First-principles data

When Sn3VMo3SbO16 in Pm, #6 is calculated with r2SCAN meta-GGA, the Wulff area fraction of the main facet family is 37 %. We ran r2SCAN meta-GGA on NaLiAl2TiSi3O12 in P21, #4 and found that its Wulff area fraction of the main facet family is 76 %.